Simulation summary

1. B in a subsurface interstitial site of stepped Ir(211), B coverage of 1.4 atoms/nm², most favorable site 2.15 to 4.3 Å beneath the surface: rev-vdW-DF2 frequency ν of the softest of the three localized B modes with the host held fixed 662 cm^-1, second lowest of the three B normal-mode frequencies in a rigid host 681 cm^-1, highest of the three vibrational frequencies of B (host atoms fixed) 684 cm^-1
2. single B atom inserted into amorphous Ti35Al15N50, in one cell, at the most stable site, with nearby atoms N 1.44, N 1.46, N 1.53, Ti 2.39, Al 2.41 Å away: DFT-r2SCAN (remark: a most stable site has a host atom moved to another place, and a lower one may have been missed; a learned potential made the glass) frequency of the lowest of three localized B vibrations with the host held fixed 627 cm^-1, middle of the three B normal-mode frequencies in a rigid host 896 cm^-1, highest of the three B vibrational frequencies with host atoms fixed 992 cm^-1